compound  space group  theory  mean first-shell distance at the Te site [angstrom]
monoclinic Cr$_{3}$Sn$_{2}$Te$_{8}$  C2/m  GGA-PBEsol  2.804
monoclinic BiSc$_{2}$SbTe$_{6}$  Cm  r2SCAN+D3(BJ)  3.035
monoclinic BiSbTe$_{3}$  C2/m  HSE06+D3  3.085
C4Te6  P21/c  rVV10  2.108